DFT results

We ran PBEsol on Sc2MgSiO6 [R3] and found that its static k value is 15.2.
When 10H-zinc monosulfide is calculated with r2SCAN+D3(BJ)-ATM, the static k value is 8.4. Measurements on ZnS (phase not stated) find a static permittivity of 8.3 (300 K).